DFT-HSE06 gives monoclinic rubidium lanthanum tungstate (C2/m, No. 12) a net magnetic moment μ of 0.00 Bohr magnetons per atom.
DFT-r2SCAN predicts that Cu3Al (P4/nmm) has a net magnetic moment μ of 0.00 Bohr magnetons per atom.
DFT-PBEsol predicts that hexagonal Ge1 Ni2 Sr1 (P63/mmc, No. 194) has a net magnetic moment μ of 0.00 Bohr magnetons per atom.
DFT-r2SCAN predicts that LaZrIr (P4/nmm) has a net magnetic moment μ of 0.00 Bohr magnetons per atom.
r2SCAN+rVV10 predicts that orthorhombic Cs1 I7 La2 (Cmmm, No. 65) has a net magnetic moment μ of 0.00 Bohr magnetons per atom.
r2SCAN+rVV10 gives orthorhombic Ba2 Ge1 Se1 (Cmcm, No. 63) a net magnetic moment μ of 0.00 Bohr magnetons per atom.
r2SCAN+rVV10 predicts that monoclinic In2 Se1 Te2 (Cc, No. 9) has a net magnetic moment μ of 0.00 Bohr magnetons per atom.
DFT-r2SCAN gives tetragonal Ba1 Hg9 Mg2 (I41/amd, No. 141) a net magnetic moment μ of 0.00 Bohr magnetons per atom.
DFT-r2SCAN gives orthorhombic Hf4 Ir1 Rh5 (Cmmm, No. 65) a net magnetic moment μ of 0.00 Bohr magnetons per atom.
DFT-HSE06 predicts that triclinic La17 O36 Sc6 Sr1 (P1, No. 1) (remark: the magnetic order is undecided) has a net magnetic moment μ of 0.02 Bohr magnetons per atom.
r2SCANh predicts that orthorhombic Mg4 N4 Ti1 (Cmcm, No. 63) has a net magnetic moment μ of 0.00 Bohr magnetons per atom.
r2SCANh predicts that PbGa24Si7C8N24 (Cm) has a net magnetic moment μ of 0.00 Bohr magnetons per atom.
DFT-r2SCAN gives Cr3B2 (P4/mbm) a net magnetic moment μ of 0.00 Bohr magnetons per atom.
DFT-r2SCAN predicts that hexagonal Fe3 Ge2 Zr1 (P63/mmc, No. 194) has a net magnetic moment μ of 0.00 Bohr magnetons per atom.
DFT-r2SCAN gives tetragonal Si1 Ta1 Ti1 (I4/mmm, No. 139) a net magnetic moment μ of 0.00 Bohr magnetons per atom.
r2SCAN+rVV10 predicts that rhombohedral As1 Si1 Te3 (R-3, No. 148) has a net magnetic moment μ of 0.00 Bohr magnetons per atom.